{"compound": "Mo₃Al", "space_group": "Pm3̄n, #223", "system": "magnesium on the molybdenum site (MgMo)", "method": "RPBE on r2SCAN geometries", "remark": "not checked against measurements", "Mg impurity formation energy, referenced to bulk Mg and bulk Mo [eV]": 1.77}
{"compound": "decomposition of the PF adsorbate to F and P adatoms on rhodium (100)", "method": "rev-vdW-DF2", "remark": "not checked against measurements", "ΔE of reaction with adsorbates at infinite separation [eV]": 0.43}